At the r2SCAN level, Na2MnTeO6 (R3) (magnetic moments reversed on every other (10-10) plane) shows a net magnetic moment μ of 0.00 Bohr magnetons per atom.
At the PBEsol level, LiBa4Ta3O12 (Im-3m) shows an electron effective mass m* of 0.72 mₑ.